Calculated properties

ZnMgGe2O6 (R3, No. 146), In_Ge defect (site 1 of 2), 1 in 8 | PBE+D3(BJ) | total magnetization of the cell: 1 Bohr magnetons | maximum spin magnetic moment on a single atom: 0.093 Bohr magnetons
GaSb (gallium(III) antimonide), neutral Sb_Ga defect, 32-atom cell | DFT-r2SCAN (remark: doubtful: the moment doesn't fit the electron count, so bands are partly filled on this k-mesh) | total magnetization of the cell: 0.517 Bohr magnetons | maximum spin magnetic moment on a single atom: 0.045 Bohr magnetons